With BEEF-vdW, on RPBE's structures, we obtain for a Ti4NiTe8(0001) slab (P3m1, no. 156) (slab: large) an adsorption energy ΔE_Cl calculated with the BEEF-vdW functional of 0.30 eV.